DFT results

crystal & symmetry & case & functional & remark & energy of formation [eV] \\
\hline
TiSi2-type titanium digermanide & - & neutral O interstitial ($\mathrm{O_{i}}$), 36-atom simulation cell, Ge-rich chemical potentials & r2SCAN+D3(BJ)-ATM & doubtful: it includes the strain energy of another functional's geometry & -0.88 \\
W$_{4}$S$_{5}$Se$_{3}$ & No. 1 & neutral W-site vacancy ($\mathrm{V_{W}}$) (site 1 of 4), 24-atom cell, chemical potentials of the pure elements & PBE+D3(BJ) & - & 5.22 \\
hexagonal La2O2S & P-3m1 & neutral O vacancy, 30-atom cell, from the pure elements & MACE-MPA-0 (machine-learned potential) & - & 6.26 \\
HfZrN$_{2}$ & No. 187 & neutral H interstitial ($\mathrm{H_{i}}$), 36-atom cell, chemical potentials of the pure elements & DFT-PBE & - & 0.52 \\